r2SCANh predicts that Dy2 Mn1 O6 Pd1 (space group P2_1/c) (remark: 4f moments left out) has a magnetic moment of 0.00 μ_B/atom.
r²SCAN gives Al2 Ga1 P3 (space group Imm2) a magnetic moment of 0.00 μ_B/atom.
r2SCAN+U gives SrMgMn(PO4)2 (space group P-1) a magnetic moment of 0.00 μ_B/atom.
r²SCAN predicts that Rh4 Sc3 Ta1 (space group Im-3m) has a magnetic moment of 0.00 μ_B/atom.
r²SCAN gives Ga3 Pd32 Te9 (space group R3) a magnetic moment of 0.00 μ_B/atom.
r2SCAN+rVV10 predicts that Hg1 Te4 Y5 (space group I4/m) has a magnetic moment of 0.00 μ_B/atom.
r2SCAN+U gives B1 O9 V5 (space group Cmc2_1) a magnetic moment of 0.00 μ_B/atom.
r2SCAN+rVV10 predicts that Mg2 O8 Ti3 (space group P6_3mc) has a magnetic moment of 0.00 μ_B/atom.
r²SCAN predicts that distrontium rhodate (space group I4_1/acd) (remark: the magnetic order is undecided) has a magnetic moment of 0.14 μ_B/atom.
r²SCAN gives Al2 Co1 Zr6 (space group P-62m) (remark: the magnetic order is undecided) a magnetic moment of 0.14 μ_B/atom.
r²SCAN gives Ni1 Sn3 Zr5 (space group P6_3/mcm) a magnetic moment of 0.00 μ_B/atom.
PBE0 predicts that O4 Sn1 Zr1 (space group Cmmm) has a magnetic moment of 0.00 μ_B/atom.